1. fcc Cu Σ5(310)[001] symmetric tilt grain boundary with substitutional Ag, 1 Ag atom per 0.20 nm² of GB, loaded normal to the GB at 0 K, lateral dimensions fixed, 40-site bicrystal, minimum width 3.6 Å, GB spacing 12 Å, strain relative to the clean bicrystal length, tension positive: r²SCAN (remark: not fully relaxed) normal stress (at 18% strain) 10.9 GPa
2. reaction Ni(CH3C(O)CHC(CH2)O)(acac)* → Ni(acac)* + CH3C(O)CHC(CH2)O* on Si-terminated NiSi2(111), acac: acetylacetonate: rev-vdW-DF2 (remark: this method missed its lab check; the barrier may be far too high, as the path may not begin at the reactant's lowest pose) activation barrier from the adsorbed reactant 0.50 eV
3. bare Mo(110) surface, one impact of a neutral 75 eV Ar atom, impact along the surface normal, target point offset 0.1 Å from the highest Mo, initial lateral distances 0.10 Å to top Mo and 1.47 Å to subsurface Mo (2.1 Å deep), substrate temperature 0 K, depths referenced to the highest host atom, positive inward: r2SCAN molecular dynamics (remark: one trajectory, not a mean) distance from the projectile to its nearest atom (at 0.7 fs) 4.17 Å, distance from the projectile to its nearest atom (at 4.1 fs) 3.52 Å, distance from the projectile to its nearest atom (at 7.5 fs) 2.87 Å, distance from the projectile to its nearest atom (at 10.9 fs) 2.22 Å, distance from the projectile to its nearest atom (at 14.5 fs) 1.59 Å, distance from the projectile to its nearest atom (at 17.8 fs) 1.23 Å
4. Nb (space group Im-3m), vacancy-assisted Rh migration, substituting for Nb, as a complex with a vacant Nb site: RPBE on r2SCAN geometries (remark: not checked against measurements) migration barrier (in all three dimensions) 1.45 eV, top of the highest hop in which the guest moves (above the lowest guest-vacancy pair) 1.45 eV, solute-vacancy binding energy (positive if they attract) 0.22 eV
5. SiC (space group P63mc), Fe substituting for Si at the C-core basal-plane 90° Shockley partial, 4H polytype, Burgers vector 1/3⟨1-100⟩, line along ⟨11-20⟩, glide plane (0001), core structure: glide set, with the double-period reconstruction, one defect per 12.3 Å of line: HSE06 on r2SCAN geometries (remark: not checked against measurements) most stable charge state (at the core, Fermi level at mid-gap) 0.00 e, most stable charge state (in the bulk, Fermi level at mid-gap) -1 e, transition level above the bulk valence band (0/-1, at the core) 1.62 eV, transition level above the bulk valence band (-1/-2, at the core) 2.62 eV, transition level above the bulk valence band (+2/+1, in the bulk) 0.07 eV, transition level above the bulk valence band (+1/0, in the bulk) 0.41 eV
6. reaction Ru(dmpd)2* → Ru(dmpd)* + dmpd* on Ru(10-15) precovered with 5.9 CO per nm², 1.69 nm² cell, dmpd: 2,4-dimethylpentadienyl: harmonic transition-state theory on optB88-vdW//rev-vdW-DF2 (remark: the same calculation in rev-vdW-DF2 missed its lab check on clean surfaces' barriers; a lower path may have been missed; DFT didn't follow the whole path; may be too fast, as any rise to the separated fragments isn't counted) log10 of the forward rate constant in s⁻¹ (200 °C) 12.6, log10 of the forward rate constant in s⁻¹ (300 °C) 12.7, log10 of the forward rate constant in s⁻¹ (400 °C) 12.7
7. α-Al2O3, Si-H pair (Si_Al–H_i), spin state with total moment 1 μB for defect charge -1 and 0 μB for defect charge -2, metastable form of the defect at charge -1: DD-r2SCAN (remark: it has rearranged away from the named sites; such values missed their lab check) emission width at 0 K (hole capture at charge -2) 0.90 eV
8. low quartz (SiO2), Tc atom occupying a Si lattice site, total magnetic moment 2 μB for q = +1 and 1 μB for q = 0: HSE06 (remark: the spin is unsure) transition level above valence band (+1/0) 3.43 eV, transition level below conduction band (+1/0) 4.39 eV
9. Si0.5Ge0.5(100)-(2×1) with one H per dimer atom, after taking up 2.4 HCl per nm², removal of one surface atom as SiCl3(g), 1.23 nm² supercell: HSE06//r2SCAN+rVV10 (remark: not checked against measurements; a rebuilt layer, which a real surface needn't reach; an upper bound; one random arrangement of the alloy) removal energy (at the easiest site found, with any ligands taken from the surface) 2.66 eV
10. beta-Si3N4, Hf-O pair (Hf_Si–O_i), total magnetic moment 0 μB for q = 0 and 1 μB for q = -1: HISS (remark: one charge is never the lowest (negative U)) mass-weighted displacement ΔQ between the charge states (0/-1) 4.62 amu^½ Å, largest displacement of an atom between the charge states (0/-1) 0.72 Å
11. amorphous ternary oxide containing indium and zinc in a mole ratio of 5 to 1, In atom (bonded to 5 O; 3.41 Å from the defect) at an O vacancy (charge +2; the missing O was bonded to 3 In; nearest metals In at 2.2 Å, In at 2.4 Å, In at 2.7 Å, Zn at 2.9 Å and In at 3.4 Å): r²SCAN (remark: such values missed their lab check, which had only other elements; a learned potential made the glass) quadrupole coupling C_Q of ¹¹⁵In 90 MHz, field-gradient asymmetry η 0.71
12. bixbyite In2O3, Hf-F pair (Hf_In–F_i), charge +1, spin 1/2, on the In site with 6 O at a mean 2.19 Å, about C1 symmetry, nucleus: In with 6 O at 2.11 to 2.24 Å, 4.61 Å from the atom with the most spin: PBEsol on HSE06 geometries (remark: a lower, rearranged state exists; the isotropic part lacks core polarization) isotropic ¹¹⁵In hyperfine coupling a -43.8 MHz, axial ¹¹⁵In hyperfine coupling b (A∥ = a + 2b) 2.45 MHz
13. As vacancy near the interface of Al2O3 on As-terminated In0.5Ga0.5As(001), distance into In0.5Ga0.5As from interface 1 of 6.8 Å, interface 1 being the upper (001) face of In0.5Ga0.5As with As termination, against Al2O3, neighbours 2 Ga + 2 In: TASK (remark: one site in one model; includes a wider rearrangement of the stack; the same calculation in HSE06 missed its lab check) effective correlation energy U (charge -1) 0.33 eV
14. gaseous Se(CF3)Cl, name: chloro(trifluoromethyl)selenium: binary-encounter-Bethe (BEB) theory on G0W0 levels//ωB97X-D3(BJ) (remark: this method missed its lab check) peak total electron-impact ionization cross section 11.8 Å²
15. N on O's site in a stack of monoclinic HfO2(010) between TiN(001) electrodes with 7.5 more O per nm², in monoclinic HfO2, 7.4 Å from the outermost electrode layer at interface 1, site with 3 Hf nearest neighbours, areal density 9.4×10¹³ cm⁻²: r²SCAN (remark: one site in one model) charge state at the electrode's Fermi level -1 e, number of Bader electrons that the electrode gains from the defect -0.33, Bader charge of the N atom -1.67 e, length of the N atom's shortest bond, to Hf 1.990 Å
16. Ge(100)-p(2×2) (clean, buckled dimers), band of the Hf-N stretch of N bonded to two C and Hf (mixed with the rock of CH3 bonded to N; symmetric N-C stretch of CH3 bonded to N; one mode per cell) at the reacting site after the step Hf(NMe2)4 → Hf(NMe2)3* + NMe2*, 1.3 nm² surface cell: r2SCAN+rVV10 (remark: the product may have lower forms) harmonic wavenumber 552 cm-1, harmonic wavenumber with D in place of H 490 cm-1
17. CH3 adsorbed on Si-terminated IrSi(011) (axes b < a < c) precovered with 10.2 F per nm², supercell area of 1.57 nm²: rev-vdW-DF2 (remark: the surface itself rearranges; the layer rearranges into a lower form than its reference; an adsorbed state may be short-lived; the layer has a lower arrangement that the search missed; the search may have missed a lower arrangement of the layer; may include a further rebuilding of the surface) net Bader charge on the adsorbate 0.01 e, work function change on adsorption -0.15 eV, highest harmonic wavenumber of the adsorbate 3095 cm-1
18. clean (101)-oriented anatase-type TiO2 surface, Al atom (bonded to 2 C and Cl, and to O of the surface) of intact adsorbed AlMe2Cl, coverage 0.86 × 10¹⁴ cm⁻²: PBEsol ΔSCF on r2SCAN+rVV10 geometries (remark: not checked against measurements) core-level Al 2p3/2 binding-energy shift (relative to Al bonded to 2 C and Cl in gaseous AlMe2Cl) -2.14 eV
19. ordered Hf0.5Zr0.5O2 (space group Pc), La-Ta pair (La_Zr–Ta_Hf), polar orthorhombic phase, Hf and Zr in alternate (001) planes, charge +1, spin 1/2, about C1 symmetry, nucleus: La with 8 O at 2.29 to 2.88 Å, part of the defect, 2.32 Å from the atom with the most spin: DD-PBE0 on HSE06 geometries (remark: a lower, rearranged state exists; the isotropic part lacks core polarization) isotropic ¹³⁹La hyperfine coupling a 120 MHz, axial ¹³⁹La hyperfine coupling b (A∥ = a + 2b) 47.0 MHz
20. AlSb (space group F-43m), vanadium (V, which isn't a vacancy) on Al's site: DD-RSH-CAM (remark: this method missed its lab check on levels) zero phonon line (electron capture at charge 0) 1.06 eV, relaxation energy (electron capture at charge 0) 0.17 eV, mean phonon energy (electron capture at charge 0) 26 meV, lower bound on the Huang Rhys factor (electron capture at charge 0) 6.5, classical barrier to nonradiative capture (electron capture at charge 0) 1.18 eV, emission peak if radiative (electron capture at charge 0) 0.89 eV
21. pristine (0001) facet of hexagonal-phase La2O3, Mo atom (bonded to 6 C) of intact adsorbed Mo(CO)6, coverage 0.83 × 10¹⁴ cm⁻²: HSE06 ΔSCF on r2SCAN+rVV10 geometries (remark: not checked against measurements; a bond of the surface opens; a little less sure, as it converged slowly; less sure for a transition metal in a compound) core-level Mo 3d5/2 binding-energy shift (relative to Mo bonded to 6 C in gaseous hexacarbonylmolybdenum) -2.08 eV
22. monoclinic Ga2O3, vacancy-H pair (V_Ga–H_i), 4-fold O-coordinated Ga site, mean distance 1.84 Å, total magnetic moment 2 μB for q = +2 and 1 μB for q = +1: r²SCAN (remark: the same atoms are lower as another defect) mass-weighted displacement ΔQ between the charge states (+2/+1) 6.83 amu^½ Å, largest displacement of an atom between the charge states (+2/+1) 0.66 Å
23. Ru2Al3 (space group I4/mmm), Zr migration by the vacancy mechanism, starting from Zr on Ru's site and a vacancy of Ru, whose lowest pair has Zr moved to Al's site: PBEsol on r2SCAN geometries (remark: not checked against measurements; activation energies built on it missed their lab check) migration barrier (within the (001) plane) 3.02 eV, upper bound on the migration barrier (in all three dimensions) 6.77 eV, top of the highest hop in which the guest moves (above the lowest guest-vacancy pair) 3.02 eV
24. Ir(CH2CHCH2)2(CH2CCH2) adsorbed on Ir(111) precovered with 5.0 CH3C per nm², 1.61 nm² cell: optB88-vdW//rev-vdW-DF2 (remark: the same calculation in rev-vdW-DF2 missed its lab check on clean surfaces) formation energy (against Ir(s), CH4(g) and H2(g)) 8.60 eV, change in adsorption energy from the clean surface (positive if weaker) 1.60 eV
25. a bilayer of HfSSe (S-Hf-Se from the bottom) on SnS2 with its upper layer shifted 5/12 of the cell's long diagonal from AbC CaB stacking, sites lettered from the bottom, anions in capitals, strained to a common lattice, AbC AbC is at 1/3: r2SCAN+rVV10 (remark: not checked against measurements) energy relative to AbC AbC stacking 10.05 meV per unit cell, interlayer spacing between the facing atomic planes 3.104 Å, electrostatic potential step (vacuum above minus below) -16.5 mV
26. BiSbTe3 (space group P2/m), Mn atom occupying a Sb lattice site, ordered alloy: r2SCAN+rVV10 distance from the Mn atom to its nearest neighbour, Te (charge -1) 2.89 Å, displacement of the Mn atom from the lattice site (charge -1) 0.11 Å
27. Si, Ru interstitial, charge q = 0, 2S = 2: r2SCAN + T-matrix and Boltzmann transport (remark: this method missed its lab check; leaves out scattering by the defect's spin or reorientation) lattice thermal conductivity at 300 K (1e17 defects/cm³) 164 W/(m K), lattice thermal conductivity at 300 K (1e18 defects/cm³) 158 W/(m K), lattice thermal conductivity at 300 K (1e19 defects/cm³) 128 W/(m K), lattice thermal conductivity at 300 K (1e20 defects/cm³) 68.3 W/(m K)
28. adsorbed I atom on the Si-terminated NbSi2(10-12) surface precovered with 16.9 Nb atoms/nm², supercell area of 1.53 nm²: optB88-vdW//rev-vdW-DF2 (remark: the same calculation in rev-vdW-DF2 missed its lab check on clean surfaces; the surface itself rearranges; the layer rearranges into a lower form than its reference; the layer is metastable) adsorption energy (negative if bound) -4.22 eV, change in adsorption energy from the clean surface (positive if weaker) -1.45 eV
29. Ta2O5 (amorphous), reaction Ta-O + CH3OH → Ta-OCH3 + H-O of one molecule with one Ta-O bond, attack at the Ta of one TaO6 unit, 2.03 Å bond taken as typical, leaving O shared by 3 Ta at 130° and 135° to this bond: r2SCAN+rVV10 (remark: this method missed its lab check on reaction energies; a learned potential made the glass; other bonds change too; the search is unsure in glasses with a metal; the attacked bond doesn't fully break) reaction energy (from the free gas and the empty glass, negative if favourable) 0.99 eV
30. amorphous ternary oxide containing gallium and zinc in a mole ratio of 1 to 2, Zn atom (bonded to 4 O; 2.37 Å from the defect) at interstitial H (charge +1; as a hydroxyl; nearest metals Zn at 2.4 Å, Ga at 2.4 Å, Zn at 2.5 Å, Zn at 2.7 Å and Ga at 2.9 Å): r²SCAN (remark: such values missed their lab check; a learned potential made the glass) quadrupole coupling C_Q of ⁶⁷Zn 6.7 MHz, field-gradient asymmetry η 0.72
31. gas-phase dissociation P(NEt2)2(OH) → P(NEt2)2 + OH: ωB97M-V//ωB97X-D3(BJ) (remark: not checked against measurements) bond dissociation energy at 0 K 4.17 eV
32. amorphous In-Ga oxide (In:Ga = 1:5), O atom (bonded to 2 In and 1 Ga; 2.74 Å from the defect) at interstitial H (charge -1; as a hydroxyl; nearest metals Ga at 2.4 Å, Ga at 2.5 Å, In at 2.6 Å, Ga at 3.0 Å and Ga at 3.1 Å): HSE06 on r2SCAN geometries (remark: such values missed their lab check; a learned potential made the glass; metals trap two of the electrons, and in HSE06 such forms are almost never as stable as charge +1) quadrupole coupling C_Q of ¹⁷O 3.63 MHz